{"formula": "Pca21-phase HfO2 doped with 12.5% Gd and 6.25% Si (cation-site basis) and containing 3.12% compensating O vacancies (O-site basis)", "case": "0 GPa, one Hf26Gd4Si2O62 quasirandom supercell, spatially uniform +P to −P switching, cross-plane oxygen motion through Pbcm", "xc": "r2SCAN+rVV10", "remark": "this method missed its lab check; the polar phase is strongly distorted; real films switch at far lower fields", "intrinsic coercive field from the maximum slope of the switching path, forward [MV/cm]": 22.4, "ideal coercive field from the steepest point of the switching energy profile, backward [MV/cm]": 29.4}
{"formula": "HfO2 (polar orthorhombic Pca2₁) doped with Sc on 6.25% of the cation sublattice and charge-balanced by vacancies on 1.56% of O sites", "case": "film orientation (001), biaxial strain -1%, one Hf30Sc2O63 SQS, switching path: uniform, via Pbcm, oxygen through the cation planes", "xc": "r2SCAN+rVV10", "remark": "this method missed its lab check; real films switch at far lower fields", "intrinsic coercive field from the maximum slope of the switching path, forward [MV/cm]": 19.8, "ideal coercive field from the steepest point of the switching energy profile, backward [MV/cm]": 20.2}
{"formula": "Ca/Zr co-substituted wurtzite AlN with cation-site fractions of 8.33% Ca and 8.33% Zr", "case": "(0001) film, +3% biaxial strain, Al40Ca4Zr4N48 SQS cell, homogeneous polarization switching via the h-BN-like structure", "xc": "LDA", "remark": "the same calculation in r2SCAN+rVV10 missed its lab check; real films switch at far lower fields", "intrinsic coercive field from the maximum slope of the switching path, forward [MV/cm]": 15.8, "ideal coercive field from the steepest point of the switching energy profile, backward [MV/cm]": 15.5}
{"formula": "ZrO2 (polar orthorhombic Pca2₁) doped with Lu on 6.25% of the cation sublattice and charge-balanced by vacancies on 1.56% of O sites", "case": "film orientation (111), biaxial strain -2%, one Zr30Lu2O63 SQS, switching path: uniform, via Pbcm, oxygen through the cation planes", "xc": "r²SCAN", "remark": "the same calculation in r2SCAN+rVV10 missed its lab check; real films switch at far lower fields", "intrinsic coercive field from the maximum slope of the switching path, forward [MV/cm]": 15.1, "ideal coercive field from the steepest point of the switching energy profile, backward [MV/cm]": 13.9}